Calculated properties

ωB97M(2) with measured sublimation enthalpies run on the reaction Cu(acac)2(g) + 2 Al(CH3)3(g) → Cu(s) + 2 Al(acac)(CH3)2(g) + 2 CH3(g), acac: acetylacetonate (remark: the same calculation in ωB97M-V missed its lab check) finished: reaction enthalpy at 298 K = -1.70 eV
ωB97M-V with measured sublimation enthalpies run on reaction Ru(EtCp)(dmpd)(g) + 29/3 O3(g) → Ru(s) + 14 CO2(g) + 9 H2(g) + H2O(g), dmpd: 2,4-dimethylpentadienyl (remark: this method missed its lab check) finished: reaction enthalpy at 298 K = -77.92 eV
CCSD(T) with measured sublimation enthalpies and rev-vdW-DF2's formation energy of the solid run on conversion of 5 MoI4 and 8 SiH3CH3 gas molecules into one formula unit of solid Mo5Si3 plus 5 SiI4, 8 H2 and 8 CH4 in the gas phase finished: reaction enthalpy at 298 K = -17.90 eV
ωB97M-V with measured sublimation enthalpies and rev-vdW-DF2's formation energy of the solid run on reaction 9 Cu(acac)2(g) + 22 Al(CH3)3(g) → Cu9Al4(s) + 18 Al(acac)(CH3)2(g) + 30 CH3(g), acac: acetylacetonate (remark: this method missed its lab check) finished: reaction enthalpy at 298 K = 3.53 eV
ωB97M-V with measured sublimation enthalpies run on reaction Ni(tmeda)Cl2(g) + CH3CH(CH3)OH(g) → Ni(s) + tmeda(g) + CH3C(CH3)O(g) + 2 HCl(g), tmeda: tetramethylethylenediamine (remark: this method missed its lab check) finished: reaction enthalpy at 298 K = 1.77 eV
ωB97M-V with measured sublimation enthalpies run on reaction Rh(cod)Cp(g) + 23/2 O3(g) → Rh(s) + 13 CO2(g) + 17/2 H2O(g), cod: 1,5-cyclooctadiene (remark: this method missed its lab check) finished: reaction enthalpy at 298 K = -96.96 eV
ωB97M(2) with measured sublimation enthalpies run on reaction of WCl6 gas with 6 HI gas to form solid tungsten, 3 I2(g) and 6 HCl(g) (remark: the same calculation in ωB97M-V missed its lab check) finished: reaction enthalpy at 298 K = 0.83 eV
ωB97M-V with measured sublimation enthalpies and rev-vdW-DF2's formation energy of the solid run on reaction 2 Ni(tmeda)Cl2(g) + 7 Al(C2H5)3(g) → Ni2Al3(s) + 4 Al(C2H5)2Cl(g) + 2 tmeda(g) + 13 C2H4(g) + 13/2 H2(g), tmeda: tetramethylethylenediamine (remark: this method missed its lab check) finished: reaction enthalpy at 298 K = 5.22 eV
ωB97M-V with measured sublimation enthalpies and rev-vdW-DF2's formation energy of the solid run on the reaction NiCp(NO)(g) + 2 Al(CH3)3(g) + H2(g) → NiAl(s) + AlCp(g) + CO(g) + 1/2 N2(g) + 5 CH4(g) (remark: this method missed its lab check) finished: reaction enthalpy at 298 K = -5.83 eV
CCSD(T) with measured sublimation enthalpies and rev-vdW-DF2's formation energy of the solid run on reaction TiCl4(g) + 2 SiH3CH3(g) → TiSi2(s) + 2 CH4(g) + 4 HCl(g) finished: reaction enthalpy at 298 K = 1.57 eV
CCSD(T) with measured sublimation enthalpies and rev-vdW-DF2's formation energy of the solid run on reaction 1/2 [RuCl2(CO)3]2(g) + 7 AlH3(N(CH3)3)(g) → RuAl6(s) + AlHCl2(g) + 7 N(CH3)3(g) + 3 CO(g) + 10 H2(g) finished: reaction enthalpy at 298 K = -1.07 eV
CCSD(T) with measured sublimation enthalpies run on reaction Pt(CH3)2(cod)(g) + 10 HCOOH(g) → Pt(s) + 20 CO(g) + 19 H2(g), cod: 1,5-cyclooctadiene finished: reaction enthalpy at 298 K = 14.49 eV
CCSD(T) with measured sublimation enthalpies and rev-vdW-DF2's formation energy of the solid run on reaction 2 [AlCl3]2(g) + 1/2 [ScCl3]2(g) + 6 H2(g) → Al3Sc(s) + AlCl3(g) + 12 HCl(g) finished: reaction enthalpy at 298 K = 15.53 eV
CCSD(T) with measured sublimation enthalpies and rev-vdW-DF2's formation energy of the solid run on reaction 7 AlH3(N(CH3)3)(g) + 4 Ti(CH3)Cl3(g) → Al3Ti(s) + 3 TiCl4(g) + 4 AlH2(CH3)(g) + 7 N(CH3)3(g) + 13/2 H2(g) finished: reaction enthalpy at 298 K = 2.78 eV
ωB97M(2) with measured sublimation enthalpies run on reaction Co(iPr-amd)2(g) + Si2H6(g) → Co(s) + 2 SiH3N(C(CH3)(NCH(CH3)2))(CH(CH3)2)(g), iPr-amd: N,N'-diisopropylacetamidinate (remark: the same calculation in ωB97M-V missed its lab check) finished: reaction enthalpy at 298 K = -1.74 eV
ωB97M-V with measured sublimation enthalpies run on reaction Ir(hfac)(CO)2(g) + 10 H2O(g) → Ir(s) + 7 CO2(g) + 15/2 H2(g) + 6 HF(g), hfac: hexafluoroacetylacetonate (remark: this method missed its lab check) finished: reaction enthalpy at 298 K = -0.46 eV
CCSD(T) with measured sublimation enthalpies and rev-vdW-DF2's formation energy of the solid run on reaction Cu(hfac)(vtms)(g) + 2 Al(CH3)3(g) → CuAl(s) + Al(hfac)(CH3)2(g) + vtms(g) + 1/2 CH3CCH(g) + 5/2 CH4(g), hfac: hexafluoroacetylacetonate, vtms: vinyltrimethylsilane, SiC5H12 finished: reaction enthalpy at 298 K = -2.29 eV
ωB97M-V with measured sublimation enthalpies and rev-vdW-DF2's formation energy of the solid run on reaction Co(iPr-dad)2(g) + SiH3N(CH3)2(g) → CoSi(s) + iPr-dad(g) + CH3CH(CH3)NCCHNC(CH3)CH3(g) + CH3NCH2(g) + 3 H2(g), iPr-dad: 1,4-diisopropyl-1,4-diazabutadiene (remark: this method missed its lab check) finished: reaction enthalpy at 298 K = 2.04 eV
CCSD(T) with measured sublimation enthalpies run on MoCl5(g) + 5/8 Si2H6(g) = Mo(s) + 5/4 SiCl4(g) + 15/8 H2(g) finished: reaction enthalpy at 298 K = -5.03 eV
CCSD(T) with measured sublimation enthalpies and rev-vdW-DF2's formation energy of the solid run on net reaction RhCl(CO)2(g) + 2Al(CH3)3(g) = RhAl(s) + Al(CH3)2Cl(g) + 2CO(g) + 4CH3(g) finished: reaction enthalpy at 298 K = 2.97 eV
ωB97M-V with measured sublimation enthalpies and rev-vdW-DF2's formation energy of the solid run on deposition of MoSi2(s) from MoCl4(g) and 4 SiH3N(CH3)2(g), releasing 4 CH3NCH2(g), 2 SiCl2(g) and 8 H2(g) (remark: this method missed its lab check) finished: reaction enthalpy at 298 K = 3.11 eV
ωB97M(2) with measured sublimation enthalpies and rev-vdW-DF2's formation energy of the solid run on reaction Sc(Me-amd)3(g) + SiH3Cl(g) → ScSi(s) + 3 C2H4(g) + 6 HCN(g) + 11/2 H2(g) + HCl(g), Me-amd: N,N'-dimethylacetamidinate (remark: the same calculation in ωB97M-V missed its lab check) finished: reaction enthalpy at 298 K = 12.63 eV
ωB97M(2) with measured sublimation enthalpies and rev-vdW-DF2's formation energy of the solid run on the reaction Ta(N(CH3)2)5(g) + 2 SiH3N(CH3)2(g) → TaSi2(s) + 7 CH3NCH2(g) + 13/2 H2(g) (remark: the same calculation in ωB97M-V missed its lab check) finished: reaction enthalpy at 298 K = 7.76 eV
ωB97M(2) with measured sublimation enthalpies and rev-vdW-DF2's formation energy of the solid run on reaction Ni(iPr-amd)2(g) + SiH3Cl(g) → NiSi(s) + 2 CH3CH(CH3)NCHCH3(g) + 4/3 CH3CCH(g) + 2 HCN(g) + 10/3 H2(g) + HCl(g), iPr-amd: N,N'-diisopropylacetamidinate (remark: the same calculation in ωB97M-V missed its lab check) finished: reaction enthalpy at 298 K = 5.48 eV
CCSD(T) with measured sublimation enthalpies and rev-vdW-DF2's formation energy of the solid run on reaction Ti(N(CH3)2)4(g) + SiH4(g) → TiSi(s) + 4 CH3NCH2(g) + 4 H2(g) finished: reaction enthalpy at 298 K = 4.13 eV
ωB97M(2) with measured sublimation enthalpies and rev-vdW-DF2's formation energy of the solid run on reaction Cu(hfac)(vtms)(g) + 11/6 [AlH(CH3)2]3(g) → CuAl2(s) + AlH2(hfac)(g) + 5/2 Al(CH3)3(g) + vtms(g) + 7/2 CH4(g), hfac: hexafluoroacetylacetonate, vtms: vinyltrimethylsilane, SiC5H12 (remark: the same calculation in ωB97M-V missed its lab check) finished: reaction enthalpy at 298 K = -1.03 eV